Calculated properties

Task: estimate the MACE-MPA-0 (machine-learned potential) result for monoclinic Bi₂SSeTe [No. 11] (remark: doubtful: it includes the strain energy of another functional's geometry).
Answer: configurational energy relative to the ordered R3m structure containing 100% unlike pairs 3.913 meV atom⁻¹